First-principles data

[r2SCAN meta-GGA] a-InGaZnO₄ obtained at a quenching rate of 270 K ps⁻¹, Ga atom (bonded to 4 O; 3.48 Å from the defect) at interstitial H (charge +1; as a hydroxyl; nearest metals Ga at 2.3 Å, Zn at 2.5 Å, Zn at 2.7 Å, In at 2.8 Å and In at 3.5 Å) (remark: not checked against measurements; a learned potential made the glass; includes a lasting rearrangement of the glass; without the cell's charged background, about 0.2 eV higher per unit of positive charge; with the core hole its sign may differ): initial-state Ga 1s binding-energy shift (relative to its element's mean in the defect-free film) = -0.07 eV, initial-state Ga 1s binding-energy shift (relative to the same atom without the defect) = 0.08 eV